{"formula": "cubic O3Y2", "case": "hydrogen–germanium complex (H_i–Ge_Y), charge -1, spin 1/2, on the Y site with 6 O at a mean 2.28 Å, about C1 symmetry, nucleus: H with 1 O at 0.99 Å and 2 Y at 2.65 to 2.75 Å, part of the defect, 2.24 Å from the atom with the most spin", "xc": "DD-PBE0 on HSE06 geometries", "remark": "this charge is never the stable one", "¹H isotropic hyperfine coupling constant [MHz]": -4.99, "T(¹H) (A∥ = A_iso + 2T) [MHz]": 17.0, "spin-up minus spin-down electron count in the atom's Voronoi cell [electrons]": 0.144}
{"formula": "periclase (MgO)", "case": "hydrogen–aluminum complex (H_i–Al_Mg), charge +1, spin 1/2, about Cs symmetry, nucleus: H with 4 Mg at 1.84 to 1.91 Å and 4 O at 1.91 to 1.98 Å, part of the defect and with the most spin", "xc": "r2SCAN on HSE06 geometries", "remark": "this charge is never the stable one", "¹H isotropic hyperfine coupling constant [MHz]": 1198, "T(¹H) (A∥ = A_iso + 2T) [MHz]": 1.76, "spin-up minus spin-down electron count in the atom's Voronoi cell [electrons]": 0.493}
{"formula": "alpha-Al2O3", "sg": "R-3c", "case": "Ca on Al's site next to interstitial H, charge +1, spin 1/2, about C1 symmetry, nucleus: H with 1 O at 0.99 Å and 1 Ca at 2.15 Å, part of the defect, 6.02 Å from the atom with the most spin", "xc": "DD-PBE0 on HSE06 geometries", "¹H isotropic hyperfine coupling constant [MHz]": 0.07, "T(¹H) (A∥ = A_iso + 2T) [MHz]": 0.71, "spin-up minus spin-down electron count in the atom's Voronoi cell [electrons]": 0.000}
{"formula": "4H-CSi", "case": "hydrogen interstitial defect adjacent to silicon-site vanadium, 4H polytype, charge -1, spin 1/2, on the hexagonal site of Si, about Cs symmetry, nucleus: H with 1 V at 1.66 Å and 2 Si at 1.86 to 1.91 Å, part of the defect, 1.66 Å from the atom with the most spin", "xc": "hybrid DFT (HSE06)", "remark": "a mean over unlike nuclei or directions", "¹H isotropic hyperfine coupling constant [MHz]": -31.3, "T(¹H) (A∥ = A_iso + 2T) [MHz]": 16.9, "spin-up minus spin-down electron count in the atom's Voronoi cell [electrons]": 0.022, "site-projected net spin of s character (PAW sphere) [electrons]": -0.008, "l = 1 component of the spin population in the atom's PAW sphere [electrons]": 0.001}
{"formula": "zinc-blende GaP", "case": "hydrogen–oxygen complex (H_i–O_P), charge +1, spin 1/2, about Cs symmetry, nucleus: H with 1 O at 0.99 Å, part of the defect, 2.19 Å from the atom with the most spin", "xc": "PBEsol on HSE06 geometries", "remark": "this charge is never the stable one", "¹H isotropic hyperfine coupling constant [MHz]": -0.65, "T(¹H) (A∥ = A_iso + 2T) [MHz]": 18.3, "spin-up minus spin-down electron count in the atom's Voronoi cell [electrons]": 0.218}
{"formula": "tetragonal SrTiO3", "sg": "I4/mcm", "case": "Al on Ti's site next to interstitial H, charge +1, spin 1/2, about C1 symmetry, nucleus: H with 1 O at 0.97 Å and 2 Sr at 2.44 to 2.46 Å, part of the defect, 2.55 Å from the atom with the most spin", "xc": "PBEsol on HSE06 geometries", "remark": "some of the distortion may be the host's own", "¹H isotropic hyperfine coupling constant [MHz]": 0.14, "T(¹H) (A∥ = A_iso + 2T) [MHz]": 3.70, "spin-up minus spin-down electron count in the atom's Voronoi cell [electrons]": -0.003}
{"formula": "polar orthorhombic HfO2", "sg": "Pca2_1", "case": "hydrogen–nitrogen complex (H_i–N_O), charge -1, spin 1/2, on the O site with 3 Hf at a mean 2.10 Å, about C1 symmetry, nucleus: H with 1 N at 1.02 Å and 2 Hf at 2.37 to 2.41 Å, part of the defect, 2.76 Å from the atom with the most spin", "xc": "PBEsol on HSE06 geometries", "remark": "this charge is never the stable one; the electron may be partly the host's own", "¹H isotropic hyperfine coupling constant [MHz]": 1.65, "T(¹H) (A∥ = A_iso + 2T) [MHz]": 1.18, "spin-up minus spin-down electron count in the atom's Voronoi cell [electrons]": 0.006}
{"formula": "rutile O2Ti", "sg": "P4_2/mnm", "case": "hydrogen–aluminum complex (H_i–Al_Ti), charge -1, spin 1/2, about C1 symmetry, nucleus: H with 1 O at 0.98 Å, part of the defect, 5.56 Å from the atom with the most spin", "xc": "r2SCAN on HSE06 geometries", "¹H isotropic hyperfine coupling constant [MHz]": 0.01, "T(¹H) (A∥ = A_iso + 2T) [MHz]": 0.31, "spin-up minus spin-down electron count in the atom's Voronoi cell [electrons]": 0.000}
{"formula": "monoclinic ZrO2", "sg": "P21/c", "case": "Al on Zr's site next to interstitial H, charge -1, spin 1/2, about C1 symmetry, nucleus: H with 1 O at 0.97 Å, part of the defect, 2.6 Å from the atom with the most spin", "xc": "hybrid DFT (HSE06)", "remark": "this charge is never the stable one", "¹H isotropic hyperfine coupling constant [MHz]": 2.82, "T(¹H) (A∥ = A_iso + 2T) [MHz]": 2.25, "spin-up minus spin-down electron count in the atom's Voronoi cell [electrons]": 0.009, "site-projected net spin of s character (PAW sphere) [electrons]": 0.001}
{"formula": "zinc-blende BN", "case": "hydrogen–silicon complex (H_i–Si_B), charge +1, spin 1/2, about C3v symmetry, nucleus: H with 3 B at 1.60 Å, 1 Si at 1.63 Å and 3 N at 1.79 Å, part of the defect and with the most spin", "xc": "hybrid DFT (HSE06)", "remark": "this charge is never the stable one", "¹H isotropic hyperfine coupling constant [MHz]": 1231, "T(¹H) (A∥ = A_iso + 2T) [MHz]": 11.3, "spin-up minus spin-down electron count in the atom's Voronoi cell [electrons]": 0.474, "site-projected net spin of s character (PAW sphere) [electrons]": 0.306, "l = 1 component of the spin population in the atom's PAW sphere [electrons]": 0.007}
{"formula": "rutile O2Sn", "sg": "P4_2/mnm", "case": "hydrogen–zinc complex (H_i–Zn_Sn), charge 0, spin 1/2, about C1 symmetry, nucleus: H with 1 O at 0.98 Å, part of the defect, 2.97 Å from the atom with the most spin", "xc": "r2SCAN on HSE06 geometries", "¹H isotropic hyperfine coupling constant [MHz]": -0.07, "T(¹H) (A∥ = A_iso + 2T) [MHz]": 2.25, "spin-up minus spin-down electron count in the atom's Voronoi cell [electrons]": -0.001}